An O atom (neighbours Ga at 1.85 Å (which has 4 O), In at 2.09 Å (5 O), In at 2.23 Å (5 O); 2.83 Å from the defect) at an O vacancy (charge +2; the missing O was bonded to 3 In and 1 Ga; nearest metals In at 2.2 Å, Ga at 2.2 Å, In at 2.4 Å, In at 2.9 Å and Zn at 3.5 Å) in glassy InGaZnO$_{4}$ (spectrum broadened by 1 eV, photon energies calibrated using the experimental ZnO peak) was studied in r²SCAN with a full core hole (remark: such values missed their lab check; a learned potential made the glass), where its onset energy of the oxygen K-edge NEXAFS spectrum at the 0.25 Mb level equals 531.78 eV, its centroid energy of the O K-edge absorption spectrum between 528 and 548 eV equals 538.29 eV, its oxygen K-edge absorption peak energy (1st of 4 peaks) equals 533.4 eV, its photon energy of O K-edge absorption peak 2 of 4 equals 536.1 eV, its position of the 3rd of 4 oxygen K-edge X-ray absorption peaks equals 539.3 eV and its energy of the 4th of 4 peaks in the oxygen K-edge X-ray absorption spectrum equals 543.6 eV.